bilayer of H-WSeTe (Se-W-Te from the bottom) on H-WSeTe (Te-W-Se from the bottom) sliding from AbA BcB to AbA CaC stacking, atomic planes listed from the bottom, A/B/C for anions and a/b/c for cations | LDA (remark: not checked against measurements; the LDA lacks long-range dispersion) | interlayer binding energy 13.86 meV/Å²